Simulation summary

| Compound | Space group | Case | Functional | Result |
|---|---|---|---|---|
| HoBi | Fm-3m | - | PBE | magnetization M 1.94 Bohr magnetons per atom |
| Ti2CN (11-20) | R-3m | film thickness 7.6 Å | WC | electron work function 3.39 eV |